Calculated properties

compound & space group & theory & transverse speed of sound in a polycrystal [km/s] & elastic Debye temperature [K] \\
\hline
Mn$_2$Fe$_4$AlSn$_5$ & Immm & MACE-MPA-0 (machine-learned potential) & 2.582 & 327.4 \\